Calculated properties

Formula, Space group, Case, Theory, Remark, Surface energy [J/m²]
Ti4CuGa5(110) slab, "P4/m, #83", 13.1 Å slab, PET-OMAD-S (machine-learned potential), -, 2.07
yttrium hypocarbide(11-20) slab, "P-3m1, #164", 7.1 Å slab, HSE06, doubtful: it includes the strain energy of another functional's geometry, 1.15
SrScAs(100) slab, "P4/nmm, #129", 14.9 Å slab, MS-B86bl, doubtful: it includes the strain energy of another functional's geometry, 0.73
ZrRh5Al4(101) slab, "P4/mmm, #123", 8.7 Å slab, LDA, doubtful: it includes the strain energy of another functional's geometry, 2.76
SrLaZn2Si2(11-20) slab, "P-3m1, #164", 10.5 Å slab, HSE06, doubtful: it includes the strain energy of another functional's geometry, 1.21
Cu8Al3(100) slab, "C2/m, #12", 4.0 Å slab, PET-OMat-S (machine-learned potential), -, 1.68
Ga2Al2P3As, P3m1, "(11-20) surface, 3.9 Å film", PBEsol, -, 0.68
HfNb2N(100) slab, "P4/nmm, #129", 9.7 Å slab, r2SCAN, -, 2.41
Ti3CuZn2(110) slab, "P4/mmm, #123", 7.8 Å slab, PBEsol, -, 1.91
Sc3TeSe(010) slab, "P21/m, #11", 5.8 Å slab, r2SCAN, doubtful: the cell's symmetry or starting geometry may have kept it from a lower structure, 1.06
SrLaAsS(11-20) slab, "R3m, #160", 6.5 Å slab, SCAN, doubtful: it includes the strain energy of another functional's geometry, 1.09
V2WMo2(0001) slab, "R-3m, #166", 17.7 Å slab, MACE-MPA-0 (machine-learned potential), -, 3.36
AuAl(0001) slab, "P63/mcm, #193", 4.8 Å slab, vdW-DF2, doubtful: it includes the strain energy of another functional's geometry, 0.37
RbK2PtO4, I-4m2, "(100) surface, 12.7 Å film", PBEsol, -, 0.51
NaAlH4, I41/a, "(101) surface, 13.5 Å film", LDA, doubtful: it includes the strain energy of another functional's geometry, 0.31
Ti2NbSn(010) slab, "Cmcm, #63", 9.6 Å slab, LDA, doubtful: it includes the strain energy of another functional's geometry, 2.00
Ge2Sb2SeTe4, Cm, "(010) surface, 8.9 Å film", r2SCAN, -, 0.21
NbRhAu, I4mm, "(100) surface, 8.4 Å film", HSE06, doubtful: it includes the strain energy of another functional's geometry, 2.39
Hg3Zn2Te5, I-4m2, "(100) surface, 6.7 Å film", r2SCAN, -, 0.23
TiPdP(001) slab, "Pnma, #62", 7.3 Å slab, HSE12s, doubtful: it includes the strain energy of another functional's geometry, 1.75
CoAg3Cu2, P3m1, "(11-20) surface, 8.2 Å film", r2SCAN, -, 1.10
TaVSi(100) slab, "P4/nmm, #129", 8.8 Å slab, PBEsol, -, 3.04
MgSn2As2(11-20) slab, "R-3m, #166", 8.1 Å slab, rVV10, -, 0.61
Tl2HgBr4(100) slab, "C2/m, #12", 11.8 Å slab, AM05, -, 0.10
Zr6N5(110) slab, "C2/m, #12", 13.9 Å slab, r2SCAN+SOC, doubtful: it includes the strain energy of another functional's geometry, 2.33
rutile germanium oxide(100) slab, -, 6.6 Å slab, LDA, doubtful: it includes the strain energy of another functional's geometry, 1.40
Ag5Al(10-10) slab, "P-62m, #189", 17.1 Å slab, r2SCAN, -, 1.08
Sc2Ga3AlN6(010) slab, "Cmmm, #65", 6.4 Å slab, r2SCAN+rVV10, doubtful: it includes the strain energy of another functional's geometry, 1.19
BaAg2SiSe2Te2(110) slab, "Fmm2, #42", 3.6 Å slab, rMS-RPBEl, doubtful: it includes the strain energy of another functional's geometry, 0.10
Fe2Pd8Au(100) slab, "C2/m, #12", 13.2 Å slab, PBEsol, -, 2.14
ordered Hf0.5Zr0.25Ti0.25N(010) slab, "C2/m, #12", 6.3 Å slab, PBEsol, -, 3.01
Ni2CuAl(110) slab, "Pmmm, #47", 10.3 Å slab, PET-OMat-S (machine-learned potential), -, 1.72